Computed values

SCAN+rVV10 predicts that the (111) cubic Ra2Sn surface (Fm-3m) (9.8 Å thick layer) has a surface energy of 0.35 J/m^2.